Simulation summary

According to MS-B86bl, a neutral missing Se atom (v_Se) (next to 2 Mo and 1 Ti) in TiMo2NbSe8 in Pmm2 (24-atom supercell, referenced to the pure elements) (remark: doubtful: it includes the strain energy of another functional's geometry) has a formation enthalpy of 1.86 eV.
According to r2SCAN, a neutral missing C atom (v_C) (next to 3 Si and 1 W) in WTiSi3C5 in P3m1 (40-atom supercell, referenced to the pure elements) has a formation enthalpy of 1.81 eV.
According to r2SCAN, a neutral Ni-on-Fe antisite (next to 4 Fe, 4 Ni and 4 Pd) in Fe3PtPdNi3 in P4mm (32-atom cell, from the pure elements) has a formation enthalpy of 0.23 eV.
At the r2SCAN level, a neutral missing As atom (v_As) in CoPd5As in P4/mmm (28-atom supercell, referenced to the pure elements) shows a formation enthalpy of 2.97 eV.
According to HSE06, a neutral S antisite on the Se site (S_Se) (next to 3 Pb and 3 Sn) in Pb2Sn2SSe3 in R-3m (32-atom supercell, referenced to the pure elements) (remark: doubtful: it includes the strain energy of another functional's geometry) has a formation enthalpy of 0.15 eV.
At the r2SCAN+D3(BJ)-ATM level, a neutral Ca vacancy (6-fold site) in Ca2Rh3AgO8 in R3m (56-atom cell, from the pure elements) shows a formation enthalpy of 7.47 eV.
At the PBEsol level, a neutral missing Ga atom (v_Ga) (9-fold site) in Zr3RhGa5 in P31m (27-atom supercell, referenced to the pure elements) shows a formation enthalpy of 1.74 eV.
At the r2SCAN level, a neutral Pt antisite on the Ag site (Pt_Ag) (site 1 of 2) in Pt3Ag4 in R3 (supercell size: 28 atoms, chemical potential limit: Ag-rich) shows a formation enthalpy of 0.00 eV.
According to SevenNet-0 (machine-learned potential), neutral interstitial O (O_i) in CsPb2F5 in I4/mmm (32-atom supercell, referenced to the pure elements) has a formation enthalpy of 0.99 eV.
At the vdW-DF3-opt2 level, a neutral In vacancy (site 4 of 8) in Au5In8Sb2 in Cm (45-atom cell, from the pure elements) (remark: doubtful: it includes the strain energy of another functional's geometry) shows a formation enthalpy of 0.18 eV.
According to SevenNet-l3i5 (machine-learned potential), a neutral Al vacancy (site 1 of 2) in GaAl5P6 in P31m (36-atom cell, from the pure elements) has a formation enthalpy of 3.85 eV.
According to PET-OMat-S (machine-learned potential), a neutral Al antisite on the Ga site (Al_Ga) (site 5 of 6) in Ga6AlBAs8 in Pm (64-atom supercell, referenced to the pure elements) has a formation enthalpy of -0.30 eV.
According to r2SCAN+D3(BJ), neutral interstitial Cu (Cu_i) in Cd5ZnSeTe5 in Cm (36-atom supercell, referenced to the pure elements) has a formation enthalpy of 1.89 eV.
According to r2SCAN, a neutral missing C atom (v_C) (site 1 of 2) in Ta5C2N3 in Cm (30-atom supercell, referenced to the pure elements) has a formation enthalpy of 2.07 eV.
At the HSE06 level, a neutral missing Al atom (v_Al) (next to 1 P and 3 Sb) in ordered AlP0.2Sb0.8 in I-4 (40-atom supercell, referenced to the pure elements) (remark: doubtful: it includes the strain energy of another functional's geometry) shows a formation enthalpy of 3.73 eV.
According to r2SCAN+D4, neutral interstitial H (H_i) in Ba4Mg5La in P4/mmm (40-atom supercell, referenced to the pure elements) (remark: doubtful: it includes the strain energy of another functional's geometry) has a formation enthalpy of -0.64 eV.
According to SevenNet-l3i5+D3(BJ) (machine-learned potential), a neutral H vacancy in CaH2O2 in P-3m1 (45-atom cell, from the pure elements) has a formation enthalpy of 2.57 eV.
At the PBEsol level, a neutral missing As atom (v_As) (site 1 of 2) in ordered GaAs0.25Sb0.75 in Cm (32-atom supercell, referenced to the pure elements) shows a formation enthalpy of 2.69 eV.
According to HSE06, neutral interstitial H (H_i) in Nb2MoGa2 in P4/mbm (30-atom supercell, referenced to the pure elements) (remark: doubtful: it includes the strain energy of another functional's geometry) has a formation enthalpy of -0.41 eV.
At the r2SCAN level, a neutral missing F atom (v_F) in Mn2SnF6 in P-31m (27-atom supercell, referenced to the pure elements) shows a formation enthalpy of 5.22 eV.
According to PBEsol, a neutral Zr antisite on the Al site (Zr_Al) in ZrTa2Al4 in I4/mmm (28-atom supercell, referenced to the pure elements) has a formation enthalpy of 1.68 eV.
At the LDA level, a neutral Al antisite on the Y site (Al_Y) (13-fold site) in Y9Al3N2 in P-3m1 (28-atom supercell, referenced to the pure elements) (remark: doubtful: it includes the strain energy of another functional's geometry) shows a formation enthalpy of 0.76 eV.
At the TM level, the neutral Ca self-interstitial (Ca_i) in CaPt3P in I4mm (25-atom supercell, referenced to the pure elements) (remark: doubtful: it includes the strain energy of another functional's geometry) shows a formation enthalpy of 2.63 eV.
According to PBEsol, a neutral Si-on-Pt antisite (10-fold site) in Ca2Pt6Si3 in P31m (33-atom cell, from the pure elements) has a formation enthalpy of 0.34 eV.